First-principles data

When a Hf–H defect pair (Hf_Al–H_i) in theta-Al2O3 (ground-state configuration in each charge state) is calculated with HSE06 hybrid DFT (remark: not checked against measurements), the (0/-) acceptor level above the valence band is 6.16 eV, the rate of change with pressure of ET − EV for the (0/-1) level is 10 meV/GPa and the pressure coefficient of the energy separation from the (0/-1) level up to the CBM is 36 meV/GPa.